Computed values

According to PET-OMat-S (machine-learned potential), La3CuPbSe7 in P6_3, No. 173 has an elastic tensor component C44 of 22.02 GPa, a ν_VRH of 0.307, a polycrystalline longitudinal elastic wave velocity v_l of 3.268 km s⁻¹, an isotropic aggregate V_S of 1.724 km s⁻¹ and a Debye temperature (elastic) of 191.1 K. At the PET-OMat-S (machine-learned potential) level, CrMoP2 in P-3m1 shows a ΔE relative to the P-6m2 ordered structure (12% unlike pairs) of -6.227 meV atom⁻¹.